- calcium-doped wurtzite ZnO (50% of cation sites), zero stress, single Zn24Ca24O48 SQS, lowest-energy unconstrained switching path found, 48 f.u. reversed: r2SCAN (remark: not checked against measurements) barrier height for polarization switching 13.0 meV per formula unit
- polar orthorhombic Hf0.5Zr0.5O2 (space group Pca2_1) with 12.5% of the cations replaced by Sc and 12.5% by Nb, zero stress, single Hf12Zr12Sc4Nb4O64 SQS, lowest-energy unconstrained switching path found, 32 f.u. reversed: r2SCAN (remark: not checked against measurements) barrier height for polarization switching 44.4 meV per formula unit
- Ce-alloyed polar Pca2₁ ZrO2 with Ce on 6.25% of cation sites, Zr30Ce2O64 SQS (one configuration), (111) film strained biaxially by -2%, collective polarization reversal, anions crossing the cation planes, Pbcm-mediated: r²SCAN+rVV10 (remark: not checked against measurements) barrier height for polarization switching 114.9 meV per formula unit, energy of the polarization-reversed state with respect to the starting state, for a fixed dopant arrangement 5.0 meV per formula unit, half the switched polarization along c 66.0 μC/cm2, spontaneous polarization P_s perpendicular to the film plane 39.4 μC/cm2
- boron-doped wurtzite GaN (4.17% of cation sites), (0001) film, equibiaxial strain +3%, one SQS realization (Ga46B2N48), lowest unconstrained path found for polarization switching in 48 f.u.: r2SCAN (remark: not checked against measurements) barrier height for polarization switching 95.5 meV per formula unit
- orthorhombic Pca2₁ Hf0.5Zr0.5O2, zero stress, single Hf16Zr16O64 SQS, lowest-energy unconstrained switching path found, 32 f.u. reversed: PBEsol (remark: not checked against measurements) barrier height for polarization switching 56.3 meV per formula unit
- cation-deficient wurtzite GaN with 2.08% of cation sites vacant to compensate Si on 6.25% of cation sites, zero stress, one Ga44Si3N48 SQS supercell, coherent switching path through the planar layered-hexagonal structure: PBEsol (remark: not checked against measurements) barrier height for polarization switching 436.6 meV per formula unit, energy of the polarization-reversed state with respect to the starting state, for a fixed dopant arrangement 0.0 meV per formula unit, half the switched polarization along c 135.6 μC/cm2
- Ti-alloyed polar Pca2₁ ZrO2 with Ti on 6.25% of cation sites, (111) thin film, in-plane biaxial strain -1%, one Zr30Ti2O64 quasirandom supercell, homogeneous ferroelectric switching along the polar/spacer layer-exchange path: PBEsol (remark: not checked against measurements) barrier height for polarization switching 38.7 meV per formula unit, energy of the polarization-reversed state with respect to the starting state, for a fixed dopant arrangement 0.0 meV per formula unit, half the switched polarization along c 57.1 μC/cm2
- polar orthorhombic (Pca21) Hf0.5Zr0.5O2 with Mg on 3.12% of the cation sites and compensating vacancies on 1.56% of the O sites, (001)-oriented film at -3% epitaxial strain, biaxial, one Zr16Hf15MgO63 special quasirandom structure, uniform switching through the t-phase: LDA (remark: not checked against measurements) barrier height for polarization switching 42.6 meV per formula unit, energy of the polarization-reversed state with respect to the starting state, for a fixed dopant arrangement 13.6 meV per formula unit, half the switched polarization along c 59.4 μC/cm2
- wurtzite AlN co-doped with Mg (4.17% of cation sites) and Zr (4.17% of cation sites), zero stress, one Al44Mg2Zr2N48 SQS supercell, coherent switching path through the planar layered-hexagonal structure: r²SCAN+rVV10 (remark: not checked against measurements) barrier height for polarization switching 189.7 meV per formula unit, energy of the polarization-reversed state with respect to the starting state, for a fixed dopant arrangement 2.3 meV per formula unit, half the switched polarization along c 130.1 μC/cm2
- Ce-alloyed polar Pca2₁ Hf0.5Zr0.5O2 with Ce on 6.25% of cation sites, (111)-oriented film at -2% epitaxial strain, biaxial, one Hf15Zr15Ce2O64 special quasirandom structure, uniform switching through the t-phase: r²SCAN+rVV10 (remark: not checked against measurements) barrier height for polarization switching 51.1 meV per formula unit, energy of the polarization-reversed state with respect to the starting state, for a fixed dopant arrangement 9.0 meV per formula unit, half the switched polarization along c 55.6 μC/cm2, spontaneous polarization P_s perpendicular to the film plane 33.2 μC/cm2
- wurtzite GaN with B on 8.33% of the cation sites, (0001) film at +3% biaxial strain, one quasi-random Ga44B4N48 cell, lowest unconstrained path found for polarization reversal in 48 formula units: LDA (remark: not checked against measurements) barrier height for polarization switching 99.9 meV per formula unit
- wurtzite GaN with Y on 16.7% of the cation sites, (0001) film at -1% biaxial strain, one quasi-random Ga40Y8N48 cell, lowest unconstrained path found for polarization reversal in 48 formula units: HSE06 on r²SCAN+rVV10 geometries (remark: not checked against measurements) barrier height for polarization switching 90.4 meV per formula unit
- wurtzite AlN co-doped with Zn (16.7% of cation sites) and Ta (8.33% of cation sites), zero stress, one Al36Zn8Ta4N48 SQS supercell, coherent switching path through the planar layered-hexagonal structure: r²SCAN+rVV10 (remark: not checked against measurements) barrier height for polarization switching 203.6 meV per formula unit, energy of the polarization-reversed state with respect to the starting state, for a fixed dopant arrangement 2.5 meV per formula unit, half the switched polarization along c 131.1 μC/cm2
- ZrO2 in the polar orthorhombic Pca2_1 structure with Si replacing 6.25% of the cations, the dopants filling adjacent (001) cation planes of the polar phase in turn, zero stress, Zr30Si2O64 supercell, lowest-energy unconstrained polarization switching path found for 32 formula units: r2SCAN (remark: not checked against measurements; the path passes a structure below both polar states) barrier height for polarization switching 0.4 meV per formula unit
- Pca2_1 HfO2:Si with 6.25% Si on the cation sublattice and 3.12% uncompensated O vacancies on the O sublattice, zero stress, single Hf30Si2O62 SQS, homogeneous polarization switching via the tetragonal phase: PBEsol (remark: not checked against measurements; the tetragonal structure is distorted) barrier height for polarization switching 69.3 meV per formula unit, energy of the polarization-reversed state with respect to the starting state, for a fixed dopant arrangement 43.2 meV per formula unit, half the switched polarization along c 47.2 μC/cm2
- polar orthorhombic (Pca21) HfO2 with Y on 6.25% of the cation sites and compensating vacancies on 1.56% of the O sites, zero pressure, single Hf30Y2O63 SQS realization, uniform (no nucleation or domain walls) switching via Pbcm with through-plane O displacement past the cations: r2SCAN (remark: not checked against measurements) barrier height for polarization switching 176.0 meV per formula unit, energy of the polarization-reversed state with respect to the starting state, for a fixed dopant arrangement 3.3 meV per formula unit, half the switched polarization along c 68.5 μC/cm2
- wurtzite GaN with substitutional Zn on 12.5% of cations, charge-compensated by N vacancies on 4.17% of the N sublattice, zero stress, single Ga42Zn6N46 SQS, lowest-energy unconstrained switching path found, 48 f.u. reversed: r²SCAN+rVV10 (remark: not checked against measurements) barrier height for polarization switching 104.6 meV per formula unit
- scandium-doped wurtzite AlN (8.33% of cation sites), film orientation (0001), biaxial strain +2%, one Al44Sc4N48 SQS, switching path: uniform, via layered hexagonal: r²SCAN+rVV10 (remark: not checked against measurements) barrier height for polarization switching 234.2 meV per formula unit, energy of the polarization-reversed state with respect to the starting state, for a fixed dopant arrangement 0.0 meV per formula unit
- polar orthorhombic (Pca21) Hf0.5Zr0.5O2 with Nb on 6.25% of the cation sites and N on 3.12% of the anion sites, stress-free, one quasi-random Hf15Zr15Nb2O62N2 cell, lowest unconstrained path found for polarization reversal in 32 formula units: PBEsol (remark: not checked against measurements) barrier height for polarization switching 49.6 meV per formula unit
- wurtzite Ga0.75Sc0.25N with Gd on 8.33% of the cation sites, stress-free, one quasi-random Ga32Sc12Gd4N48 cell, lowest unconstrained path found for polarization reversal in 48 formula units: r2SCAN (remark: not checked against measurements) barrier height for polarization switching 74.6 meV per formula unit
- chromium-doped wurtzite AlN (16.7% of cation sites), zero stress, single Al40Cr8N48 SQS, lowest-energy unconstrained switching path found, 48 f.u. reversed: PBEsol (remark: not checked against measurements; an electronic state is unsure) barrier height for polarization switching 80.0 meV per formula unit
- polar orthorhombic (Pca21) ZrO2 with Gd on 6.25% of the cation sites and compensating vacancies on 1.56% of the O sites, (001) film at +1% biaxial strain, one quasi-random Zr30Gd2O63 cell, uniform polarization reversal through the tetragonal structure: r²SCAN+rVV10 (remark: not checked against measurements) barrier height for polarization switching 26.7 meV per formula unit, energy of the polarization-reversed state with respect to the starting state, for a fixed dopant arrangement 14.6 meV per formula unit, half the switched polarization along c 44.7 μC/cm2
- wurtzite-structure ZnO with an overall cation-site Mg fraction of 25% and the dopants filling adjacent cation layers along c in turn, zero stress, Zn36Mg12O48 supercell, lowest-energy unconstrained polarization switching path found for 48 formula units: PBEsol (remark: not checked against measurements) barrier height for polarization switching 55.4 meV per formula unit
- wurtzite Al0.67Sc0.33N with substitutional Ca on 12.5% of cations, charge-compensated by N vacancies on 4.17% of the N sublattice, zero stress, single Al26Sc16Ca6N46 SQS, lowest-energy unconstrained switching path found, 48 f.u. reversed: r2SCAN (remark: not checked against measurements) barrier height for polarization switching 38.0 meV per formula unit